r2SCAN+rVV10 run on tetragonal Os2CsP2 in I4/mmm, (001)-oriented surface, same orientation, cut at a different position finished: surface energy = 0.78 J/m2
r2SCAN+rVV10 run on rhombohedral SnHgF6 in R-3 finished: mean atomic volume = 14.5 Å3/atom
a learned potential, in random cells that it relaxed and DFT didn't run on full-Heusler SnVCo2, pair: Sn V finished: ordering energy from a machine-learned potential = 91 meV per atom
r2SCAN+rVV10 run on monazite-type LaAsO4 in P21/c finished: electron effective mass = 0.56 mₑ
r2SCAN run on tetragonal CuNb4SiSb2 in I4/mcm, (100)-oriented surface finished: surface energy = 1.28 J/m2
r2SCAN+rVV10 run on ilmenite SnMgO3 finished: net spin moment = 0.00 μ_B/atom
RPBE run on NdNiAl in Pnma, (101) surface finished: nitrogen adsorption energy calculated with the RPBE functional = -1.05 eV
r2SCAN+rVV10 run on beta-HfSrS3 finished: volumetric mass density = 5.23 g/cm³, atomization energy per atom = 5.68 eV per atom
VASP (mBJ) run on 10 µm, 3.5 × 10¹⁵ cm⁻³ doped 4H-BP epilayer finished: reverse breakdown voltage V_BR = 862 V, field at which an electron creates 10⁴ electron–hole pairs per centimetre travelled = 1.34 MV/cm, electron drift speed at breakdown = 0.863 10⁷ cm/s
r2SCAN+rVV10 run on cubic Ga4Zn3Au3 in Im-3m, (110)-oriented surface, same orientation, cut at a different position finished: surface energy = 1.22 J/m2
r2SCAN run on BaAc2ZnO5 in I4/mcm finished: E_f = -3.01 eV per atom
r2SCAN run on tetragonal Na4RbCsO3 in I4mm finished: net spin moment = 0.00 μ_B/atom
r2SCAN run on rhombohedral Sc2O3 in R-3c finished: theoretical E_gap = 4.75 eV [measured: Sc2O3 (Ia-3): band gap 5.9 eV (single crystal)]
r2SCAN run on cubic AlCuIr2 in Fm-3m finished: E_f = -0.41 eV per atom
HSE06 run on monoclinic HfSi2PoO8 in C2/m finished: theoretical E_g^dir = 4.23 eV
r2SCAN run on tetragonal Y2Ra3O5Se in P4/mmm finished: E_f = -3.12 eV per atom